DFT results

compound	space group	method	result
BaPt2Sn2	P21/m	r2SCAN	elastic constant (C46) -8.7 GPa
C13H14Cl2N2Pb	P21/m	r2SCAN+rVV10	elastic constant (C44) 3.9 GPa; elastic constant (C55) 1.7 GPa; elastic constant (C66) 1.4 GPa; elastic constant (C15) -0.6 GPa; elastic constant (C25) -3.8 GPa; elastic constant (C35) 3.1 GPa
IrSi3P2	P1	r2SCAN	elastic constant (C24) -40.6 GPa; elastic constant (C25) -25.4 GPa; elastic constant (C26) 18.4 GPa; elastic constant (C34) 10.9 GPa; elastic constant (C35) 11.7 GPa; elastic constant (C36) -9.9 GPa
NaVTeO5	P21/c	r2SCAN	elastic constant (C44) 22.3 GPa; elastic constant (C55) 37.0 GPa; elastic constant (C66) 27.8 GPa; elastic constant (C15) 11.7 GPa; elastic constant (C25) 4.1 GPa; elastic constant (C35) 15.8 GPa
YAgZrS4	Imma	r2SCAN	elastic constant (C11) 107 GPa; elastic constant (C12) 40.8 GPa; elastic constant (C13) 50.8 GPa; elastic constant (C22) 101 GPa; elastic constant (C23) 60.0 GPa; elastic constant (C33) 89.6 GPa
ErPtSn	P-62m	r2SCAN	elastic constant (C11) 210 GPa; elastic constant (C12) 81.9 GPa; elastic constant (C13) 91.6 GPa; elastic constant (C33) 169 GPa; elastic constant (C44) 69.3 GPa
CrN	Pmmn	r2SCAN	elastic constant (C11) 239 GPa; elastic constant (C12) 103 GPa; elastic constant (C13) 91.0 GPa; elastic constant (C22) 269 GPa; elastic constant (C23) 114 GPa; elastic constant (C33) 178 GPa
MgVPd6	P4/mmm	r2SCAN	elastic constant (C11) 207 GPa; elastic constant (C12) 142 GPa; elastic constant (C13) 137 GPa; elastic constant (C33) 202 GPa; elastic constant (C44) 93.7 GPa; elastic constant (C66) 98.5 GPa